{"formula": "β-trisilicon tetranitride", "case": "complex formed by a Si monovacancy and P on the Si site", "xc": "PBE0", "remark": "the host may rearrange around P_Si–v_Si(0); P_Si–v_Si can rearrange into a lower defect; v_Si can rearrange into a lower defect", "binding energy (positive if they attract) (P_Si(+1) + v_Si(-1) → P_Si–v_Si(0)) [eV]": 1.57}
{"formula": "ordered CuGa₀.₅Al₀.₅Se₂", "sg": "I4̄2m", "case": "Cu monovacancy", "xc": "DD-RSH-CAM", "transition level above valence band (0/-1) [eV]": 0.08, "transition level below conduction band (0/-1) [eV]": 1.83}
{"formula": "AlZn₂CuS₄", "sg": "I4̄2m", "case": "antisite Zn on the Cu sublattice, optimal growth conditions for forming the defect", "xc": "r2SCAN with HSE06 band edges", "remark": "further charges may be stable", "formation energy with Fermi level in mid gap [eV]": 0.41}
{"formula": "calcia", "case": "Schottky defect, rock-salt", "xc": "RPA+ on HSE06's orbitals", "remark": "not checked against measurements", "formation energy (far apart and fully charged) [eV]": 6.32}
{"formula": "(001) WSn₃O₆ surface", "sg": "C2/c", "case": "outermost layer O, subsurface Sn", "xc": "r2SCAN+rVV10", "tensile surface stress averaged over directions [N/m]": 0.2}
{"formula": "Ge4Se3S", "sg": "P-1", "case": "Cr on Ge's site, site 2i at 0.24 0.62 0.62", "xc": "r2SCAN+rVV10 with HSE06 band edges", "unpaired electrons (charge +1)": 3, "unpaired electrons (charge 0)": 4, "unpaired electrons (charge -1)": 5}
{"formula": "InAsSe3", "sg": "Cmc21", "case": "(010) surface, ending in Se over Se and As", "xc": "r2SCAN+rVV10", "surface energy [J/m2]": 0.15}
{"formula": "α-aluminum trifluoride", "sg": "R3̄c", "case": "W at an interstitial site", "xc": "DD-RSH-CAM", "remark": "further charges may be stable", "transition level above valence band (-2/-3) [eV]": 13.24, "transition level below conduction band (-2/-3) [eV]": 2.39}
{"formula": "Cu2MgGeTe4", "sg": "I-42m", "case": "(101) surface, ending in half a plane of Mg over Te, from the bulk band edges", "xc": "HSE06 hybrid DFT", "electron affinity [eV]": 4.65}
{"formula": "orthorhombic BaSi2", "sg": "Pnma", "case": "Ba migration by the vacancy mechanism, path: the easiest", "xc": "HSE06 on a learned potential's paths", "migration barrier [eV]": 1.11}
{"formula": "Nb₈Cu₂O₂₁", "sg": "C2/m", "case": "Cu/Nb site exchange, charge: 0", "xc": "r2SCAN meta-GGA", "remark": "ends as another defect, in which an exchanged atom lies far from the site that it was given", "energy to exchange two nearby atoms [eV]": 2.68}
{"formula": "mitrofanovite Pt₃Te₄", "sg": "R3̄m", "case": "neutral Pt monovacancy, Pt-rich chemical potential, lattice site 6c, frac. coords. [0, 0, 0.15]", "xc": "r2SCAN+rVV10", "unrelaxed formation energy [eV]": 2.41, "change of net moment [μB]": 0.0}
{"formula": "ordered ZrSe₀.₅S₁.₅", "sg": "C2/m", "case": "F on the S site, Wyckoff site 4i, x = 0.37, y = 0, z = 0.05", "xc": "HSE06 hybrid DFT", "transition level above valence band (+1/0) [eV]": 1.33, "transition level below conduction band (+1/0) [eV]": 0.01}
{"formula": "thallium bismuth disulfide", "sg": "R3̄m", "case": "H at an interstitial site", "xc": "HSE06 hybrid DFT", "transition level above valence band (+1/0) [eV]": 0.83, "transition level below conduction band (+1/0) [eV]": 0.00}
{"formula": "AlCd₂AgTe₄", "sg": "I4̄2m", "case": "Ag monovacancy", "xc": "r2SCAN+rVV10 with HSE06 band edges", "transition level above valence band (0/-1) [eV]": 0.06, "transition level below conduction band (0/-1) [eV]": 1.77}
{"formula": "SnAgTeSe", "sg": "R3̄m", "xc": "r2SCAN+rVV10", "calculated band gap [eV]": 0.00}